Computed values

G0W0@r2SCAN predicts that Ca₂MgP₂ in No. 36 has a calculated G0W0+SOC direct band gap of 2.89 eV and a calculated G0W0+SOC direct–fundamental gap difference of 0.26 eV.

G0W0@r2SCAN (with r2SCAN's spin-orbit coupling added) predicts that B₂BaF₈ in No. 118 has a calculated G0W0+SOC direct band gap of 13.36 eV and a calculated G0W0+SOC direct–fundamental gap difference of 0.03 eV.

G0W0@r2SCAN (with r2SCAN's spin-orbit coupling added) predicts that Bi₂Ca₄O₉ in No. 165 has a calculated G0W0+SOC direct band gap of 3.69 eV and a calculated G0W0+SOC direct–fundamental gap difference of 0.07 eV.

G0W0@r2SCAN (with r2SCAN's spin-orbit coupling added) gives BeGa₄GeP₈SnZn in No. 111 a calculated G0W0+SOC direct band gap of 1.67 eV and a calculated G0W0+SOC direct–fundamental gap difference of 0.08 eV.

G0W0@r2SCAN (with r2SCAN's spin-orbit coupling added) gives mullite-type Bi₂Ga₄O₉ a calculated G0W0+SOC direct band gap of 4.68 eV and a calculated G0W0+SOC direct–fundamental gap difference of 0.02 eV.

G0W0@r2SCAN (with r2SCAN's spin-orbit coupling added) predicts that α-Ga2O3 in R-3c has a calculated G0W0+SOC direct band gap of 5.49 eV and a calculated G0W0+SOC direct–fundamental gap difference of 0.27 eV.

G0W0@r2SCAN (with r2SCAN's spin-orbit coupling added) gives As₂BeGe in No. 122 a calculated G0W0+SOC direct band gap of 1.80 eV and a calculated G0W0+SOC direct–fundamental gap difference of 0.37 eV.

G0W0@r2SCAN (with r2SCAN's spin-orbit coupling added) predicts that O₉Sb₂Zn₄ in No. 165 has a calculated G0W0+SOC direct band gap of 3.74 eV and a calculated G0W0+SOC direct–fundamental gap difference of 0.30 eV.

G0W0@r2SCAN gives N₃NaSi₂ in No. 169 a calculated G0W0+SOC direct band gap of 5.61 eV and a calculated G0W0+SOC direct–fundamental gap difference of 0.00 eV.

G0W0@r2SCAN (with r2SCAN's spin-orbit coupling added) gives Pb3Cd4Te5F4 in P-4m2 a calculated G0W0+SOC direct band gap of 1.93 eV and a calculated G0W0+SOC direct–fundamental gap difference of 0.08 eV.

G0W0@r2SCAN (with r2SCAN's spin-orbit coupling added) gives diamond-cubic Ge in No. 227 a calculated G0W0+SOC direct band gap of 0.67 eV and a calculated G0W0+SOC direct–fundamental gap difference of 0.00 eV.

G0W0@r2SCAN gives O₂Si in No. 217 a calculated G0W0+SOC direct band gap of 10.05 eV and a calculated G0W0+SOC direct–fundamental gap difference of 0.20 eV.

G0W0@r2SCAN (with r2SCAN's spin-orbit coupling added) gives BaNb₄O₁₁ in No. 182 a calculated G0W0+SOC direct band gap of 4.32 eV and a calculated G0W0+SOC direct–fundamental gap difference of 0.19 eV.

G0W0@r2SCAN (with r2SCAN's spin-orbit coupling added) predicts that Ga3BAs4 in I-42m has a calculated G0W0+SOC direct band gap of 1.67 eV and a calculated G0W0+SOC direct–fundamental gap difference of 0.03 eV.